We ran r2SCAN on an O atom (neighbours Zn at 1.93 Å (which has 4 O), Zn at 1.97 Å (4 O), Zn at 2.10 Å (4 O), In at 2.10 Å (5 O); 2.32 Å from the defect) at an O vacancy holding one H (charge -1; as H on metal; the missing O was bonded to 1 Ga and 3 Zn; nearest metals Zn at 1.8 Å, Zn at 1.9 Å, Zn at 2.0 Å, Ga at 3.0 Å and In at 3.3 Å) in amorphous InGaZnO4 (remark: not checked against measurements; a learned potential made the glass; it may ionize in a larger cell; metals trap two of the electrons, and in HSE06 such forms are almost never as stable as charge +1; without the cell's charged background, about 0.2 eV higher per unit of positive charge; with the core hole its sign may differ) and found that its O 1s binding energy shift without final-state effects, relative to the O average in the defect-free film is -0.42 eV and its initial-state chemical shift of the O 1s XPS binding energy from the same atom's defect-free value is -0.79 eV.